Computed values

MgMn₃TiO₈ (#12) / r2SCAN+U shifted to the HSE06 gap / long-wavelength limit of the optical refractive index n∞ 2.16 / clamped-ion dielectric permittivity ε(∞) 4.68 / 589 nm refractive index 2.27 / optical anisotropy Δn in the long-wavelength limit 0.243 / birefringence (λ = 589 nm) 0.286 / E_onset (direct absorption, α = 1/μm) 2.96 eV
NaGeTaO5 (C2/c) / DFT (r2SCAN) / average Na Bader charge 0.90 e / average Ge Bader charge 2.51 e / average Ta Bader charge 3.10 e / average O Bader charge -1.30 e
NbNiRhGa (#119) / DFT (r2SCAN) / magnetization 0.21 T / spin polarization at the Fermi level 11 %
K₂RaMnV₂O₈ (#164) / r2SCAN+U / mn* parallel to the (001) plane 3.1 m₀ / electron effective mass along c 5.4 m₀
LaMgSn₂ (#121) / DFT (r2SCAN) / absorption cross section per unit volume of a small sphere in water from 400 to 700 nm 12 μm²/μm³ / absorption cross section per unit volume of a small sphere in water from 700 to 1350 nm 3.3 μm²/μm³
RbCuHgSe₂ (#13) / r2SCAN+rVV10 / heat of formation -0.58 eV atom⁻¹
Ca₃Cu₂Zn (#123) / DFT (r2SCAN) / DOS at the Fermi level 0.80 per eV per atom
Sr3Pt7Au2 (R-3m) / DFT (r2SCAN) / DOS at the Fermi level 0.56 per eV per atom
Tb5Ru19P12 (P-62m) / DFT (r2SCAN) / 5d orbital population per Tb atom (occupied states) 2.2 / terbium 5d band centre (filled states only, Fermi level at zero) -2.86 eV / 4d orbital population per Ru atom (occupied states) 7.4 / ruthenium 4d band centre (filled states only, Fermi level at zero) -2.64 eV / 3p orbital population per P atom (occupied states) 3.3 / phosphorus 3p band centre (filled states only, Fermi level at zero) -5.09 eV
LiCeSn₂ (#63) / DFT (r2SCAN) / size of the spin moment per cerium atom with spin-orbit interaction included 1.07 Bohr magnetons
RaNiF4 (Cmc21) / r2SCAN+U / 3d orbital population per Ni atom (occupied states) 8.1 / Ni 3d-band center vs. VBM (occupied states) -1.58 eV / 2p orbital population per F atom (occupied states) 5.8 / F 2p-band center vs. VBM (occupied states) -2.46 eV
HfZr₄Ru (#12) / DFT (r2SCAN) / Hf-site Vzz -6.96 ×10²¹ V/m² / asymmetry parameter of the electric field gradient at Hf 0.80 / absolute value of eQV_zz/h at the hafnium nucleus 567 MHz / frequency of the uppermost Hf NQR line 113 MHz / Ru-site Vzz 6.14 ×10²¹ V/m² / asymmetry parameter of the electric field gradient at Ru 0.08
YPt₆Cu₆ (#71) / DFT (r2SCAN) / Y-site Vzz -3.36 ×10²¹ V/m² / asymmetry parameter of the electric field gradient at Y 0.81
V₂CrAs₄ (#12) / DFT (r2SCAN) / DOS at the Fermi level 0.42 per eV per atom
MgV2(PO4)2(OH)2 (P-1) / r2SCAN+U / absolute value of eQV_zz/h at the hydrogen nucleus 0.260 MHz / frequency of the uppermost H NQR line 0.199 MHz / P-site Vzz -2.25 ×10²¹ V/m² / asymmetry parameter of the electric field gradient at P 0.42
Rb₂Ca₂USe₆ (#12) / hybrid DFT (HSE06) / calculated band gap 2.11 eV
CoCO3 (R-3c) / r2SCAN+U / total magnetic moment per atom 0.00 μB per atom
LiTa₂SbO₈ (#65) / DFT (r2SCAN) / Li-site Vzz 0.016 ×10²¹ V/m² / asymmetry parameter of the electric field gradient at Li 0.54 / absolute value of eQV_zz/h at the lithium nucleus 0.016 MHz / frequency of the uppermost Li NQR line 0.008 MHz / Ta-site Vzz 26.4 ×10²¹ V/m² / asymmetry parameter of the electric field gradient at Ta 0.88
Na₂Ag₃Cd (#166) / DFT (r2SCAN) / absorptive part of the interband relative permittivity at 0.5 eV 112 / absorptive part of the interband relative permittivity at 0.75 eV 109 / absorptive part of the interband relative permittivity at 1 eV 47 / absorptive part of the interband relative permittivity at 1.25 eV 33 / absorptive part of the interband relative permittivity at 1.5 eV 17 / absorptive part of the interband relative permittivity at 2 eV 6.1
UZrPN₂ (#156) / hybrid DFT (HSE06) / highest U on-site moment magnitude within atom-centered spheres 0.82 Bohr magnetons
BaGaNpO6 (P312) / DFT (r2SCAN) / hole effective mass mh* in the (001) plane 8.2 m₀ / m*h,∥c 2.5 m₀
Au₂Ga₂Sb (#194) / DFT (r2SCAN) / cell volume per atom 21.0 Å³ per atom
Ni₅Zn₂As (#139) / DFT (r2SCAN) / unscreened Drude plasma energy 4.12 eV / lowest of the three principal unscreened plasma energies 3.98 eV / lowest plasmon excitation energy 17.21 eV / plasmonic figure of merit −ε′/ε″ at 633 nm 0.56 / solar absorptance αs (opaque) 37 % / T_vis of a 10 nm film 29 %
TcBe₈Al₃ (#156) / DFT (r2SCAN) / Tc-site Vzz 5.13 ×10²¹ V/m² / asymmetry parameter of the electric field gradient at Tc 0.00 / absolute value of eQV_zz/h at the technetium nucleus 16.0 MHz / frequency of the uppermost Tc NQR line 2.67 MHz
Ti₂PdC (#63) / DFT (r2SCAN) / minimum Ti–C interatomic distance 2.08 Å / minimum Ti–Pd interatomic distance 2.66 Å
Rh₂Pd₂Pt (#63) / DFT (r2SCAN) / modulus of rigidity 89.6 GPa / elastic modulus (E) 238 GPa / transverse contraction ratio 0.33 / ρ_calc 14 g/cc / bulk modulus of elasticity 233 GPa / universal anisotropy factor AU 0.27
Cu₃GaCr₈Se₁₆ (#160) / DFT (r2SCAN) / cell volume per atom 20.3 Å³ per atom
Li₂CaPbF₈ (#82) / r2SCAN shifted to the HSE06 gap / E_onset (direct absorption, α = 1/μm) 5.30 eV / calculated absorption onset energy minus bandgap 0.14 eV / E_onset (direct absorption, α = 10/μm) 5.51 eV / direct absorption coefficient at 589 nm 0.00 per μm / photovoltaic efficiency limit of a 0.5 μm film from direct optical transitions 0.0 %
Ag₃Cu₂PuO₆ (#12) / DFT (r2SCAN) / size of the spin moment per copper atom with spin-orbit interaction included 0.63 Bohr magnetons / size of the spin moment per plutonium atom with spin-orbit interaction included 2.73 Bohr magnetons / size of the spin moment per oxygen atom with spin-orbit interaction included 0.17 Bohr magnetons
KAgPuSe₃ (#63) / r2SCAN+rVV10 / m*h,∥c 0.71 m₀ / m*h,a 4.0 m₀
Ca3Pd12Bi (P4/mmm) / DFT (r2SCAN) / heat of formation -0.46 eV atom⁻¹
Y₂RhPd₃Ga₄ (#115) / DFT (r2SCAN) / unscreened Drude plasma energy 4.87 eV / lowest of the three principal unscreened plasma energies 4.17 eV / lowest plasmon excitation energy 13.60 eV / plasmonic figure of merit −ε′/ε″ at 633 nm 0.73 / solar absorptance αs (opaque) 35 % / T_vis of a 10 nm film 36 %